DFT results

1. C$_6$H$_{12}$Cl$_2$GeSe$_2$ (#36): r2SCAN+rVV10 shifted to the HSE06 gap refractive index at 589 nm (along a) 2.34, refractive index at 589 nm (along b) 1.88, refractive index at 589 nm (along c) 1.94
2. La$_6$Ti$_3$S$_{14}$ (#143): DFT (r2SCAN) bulk over shear modulus 2.19, longitudinal sound speed 4.84 km/s, transverse sound speed 2.58 km/s, mean sound speed 2.88 km/s, Debye temperature 298 K, minimum lattice thermal conductivity 0.67 W/(m K)
3. MgCrSi$_2$O$_6$ (#15): r2SCAN+U shifted to the HSE06 gap refractive index at long wavelengths 1.67, electronic permittivity 2.79, refractive index at 589 nm 1.69, birefringence at long wavelengths 0.048, birefringence at 589 nm 0.051, Abbe number 64
4. RbLi2AsSe4 (I-42m): hybrid DFT (HSE06) calculated band gap 1.91 eV
5. Ca5MnSe6 (C2/m): r2SCAN+rVV10 shifted to the HSE06 gap refractive index at long wavelengths 2.29, electronic permittivity 5.26, refractive index at 589 nm 2.40, birefringence at long wavelengths 0.003, birefringence at 589 nm 0.004, Abbe number 16
6. Al$_2$(CN$_2$)$_3$ (#167): DFT (r2SCAN) electrons per atom (filled shells, Al 3p) 1.0, band centre from the valence band top (filled shells, Al 3p) -5.72 eV, electrons per atom (filled shells, C 2p) 1.9, band centre from the valence band top (filled shells, C 2p) -5.00 eV, electrons per atom (filled shells, N 2p) 4.0, band centre from the valence band top (filled shells, N 2p) -3.80 eV
7. Co$_2$Ni$_3$Rh$_2$ (#12): DFT (r2SCAN) plasma frequency 4.42 eV, rms Fermi velocity 2.96 ×10⁵ m/s, resistivity times mean free path 9.54 ×10⁻¹⁶ Ω m², lowest plasma frequency 4.34 eV, highest plasma frequency 4.50 eV, resistivity times mean free path along best axis 9.12 ×10⁻¹⁶ Ω m²
8. Ba$_2$Pt$_4$InSn$_3$ (#115): DFT (r2SCAN) interband ε2 (3 eV) 6.8, interband ε2 (5 eV) 6.8